When Pt2ReGa (space group Fm-3m, No. 225) is calculated with PBEsol, the average DOS within approximately ±0.2 eV of the Fermi level is 1.153 states/eV per atom and the Fermi velocity averaged over the Fermi surface is 2.907 10⁵ m/s.
When Mn2Cu3Ni3 (space group P4mm, No. 99) is calculated with LDA, the average DOS within approximately ±0.2 eV of the Fermi level is 0.385 states/eV per atom, the spin polarization around the Fermi energy is 13.61 % and the largest atomic spin magnetic moment is 3.353 μ_B.